Task: estimate the mBEEF result for Na₄LiI₅ (space group R-3m, No. 166) (+2% biaxial strain in the (11-20) plane).
Answer: calculated smallest direct gap 4.702 eV

Q: What does B1WC give for CO₂ (space group P4₂/mnm, No. 136) (started as P41212)?
A: The calculated electronic band gap is 8.29 eV.